Computed values

PET-MAD-S 1.6 (machine-learned potential) predicts that orthorhombic AuHf5 (#65) (remark: doubtful: it relaxed to a cell whose proportions differ from the given one's by over 8%) has a min. optical phonon freq. at Γ (imag. as negative) of 66.46 cm⁻¹.
r²SCAN predicts that Al4NPAs2 (Amm2) (on the lattice of Ga4NPAs2) has a min. optical phonon freq. at Γ (imag. as negative) of 71.16 cm⁻¹.